Calculated properties

1. Mg₃HgO₄ (space group #8): r2SCAN E_form -2.17 eV/atom
2. BaNi₂F₆ (space group #162): r2SCAN mean atomic volume 15.1 Å³ per atom
3. AgMg2InSe4 (space group Pmn21), temperature: 300: r2SCAN lattice thermal conductivity along the c axis at 300 K (BTE, r2SCAN) 2.15 W/m-K
4. FeNiPt₂ (space group #123): r2SCAN largest atomic magnetic moment 3.48 μ_B, magnetisation μ0M 1.11 T, spin polarization ratio at the Fermi energy (absolute value) 52 %